Task: estimate the DFT-r2SCAN result for the tetragonal NiV8 (310) surface in No. 139 (spin-unpolarized).
Answer: surface energy γ 2.88 J/m2

Task: estimate the G0W0 with spin-orbit coupling result for gamma-InSe in R3m.
Answer: calculated band-gap energy 1.42 eV
In experiments on InSe (R3m), the band gap is 1.29 eV (γ).

Task: estimate the DFT-HSE06 result for orthorhombic Mg5Se4S in No. 36.
Answer: calculated minimum direct energy gap 3.73 eV, mass per unit volume 3.05 g cm⁻³ and formation energy ΔE_cp relative to the most competing phases 5 meV/atom

Q: What does r²SCAN, from the optical spectrum give for GaNb3N4 in Pm-3m?
A: The plasma frequency ω_p of the free electrons is 7.26 eV.

Q: What does DFT-r2SCAN give for the β-B2O3 (010) surface?
A: The VBM depth below vacuum is 8.26 eV.

Q: What does AMSET (on r²SCAN's bands) give for La3YO6 in R-3?
A: The photodiode electron mobility μ_n is 52.2 cm²/Vs and the hole mobility in the photodiode is 2.9 cm²/Vs.

Task: estimate the DFT-r2SCAN result for the tetragonal Ti4HfN4 (001) surface in No. 87.
Answer: surface energy γ 1.59 J/m2

Task: estimate the Meep, on r²SCAN+U with the gap of HSE06 result for Sr2GaNbO6 in I4/m (gap: HSE06, wavelength: 193, period: 100, width: 30, height: 175).
Answer: WGP ER (λ = 193 nm) 51.1 dB and 193 nm transmittance as a wire-grid polarizer 23 %

Task: estimate the DFT-r2SCAN result for hexagonal Nb3CoS6 in No. 182.
Answer: mass per unit volume 5.04 g cm⁻³, formation energy ΔE_cp relative to the most competing phases -14 meV/atom, cohesive energy 5.38 eV atom⁻¹ and DOS at the Fermi level 0.37 per eV per atom
When it is measured, the density is 5.14 g/cm³ (X-ray).

Q: What does DFT (r²SCAN) give for CoAs2O6 in P-31m (start: r²SCAN)?
A: The starting DFT (r2SCAN) gap for G0W0 is 1.88 eV.

Q: What does DFT-PBEsol give for α-ThSi2-type LaSi2?
A: The ρ(300 K) for 8 nm × 8 nm wire is 33.3 uOhm cm.

Task: estimate the DFT-r2SCAN result for tetragonal BeZn4S5 in No. 119.
Answer: calculated minimum direct energy gap 3.09 eV